## a-Si₃N₄ with 4.3 NH₂/nm² and 4.3 NH/nm², reaction N-H* + MoCl5 → N-MoCl4* + HCl at a full inhibitor layer of 1,2-ethanedithiol (bound by ethanedithiol + NH2* → C2H5S2* + NH3; 3.4 per nm²), less one molecule per cell,, 1.16 nm² cell, gas at 10 Pa
transition-state theory on HSE06-D3(BJ)//r2SCAN+rVV10 results
remark: not checked against measurements; an unconfirmed saddle; its edge-sharing tetrahedra may be unusually reactive; one patch of a glass that a learned potential made; the reference layer relaxed to a lower form; the slab has a lower form; with estimated vibrations
log10 of the rate constant from the adsorbed state in s⁻¹ at 400 °C: 1.6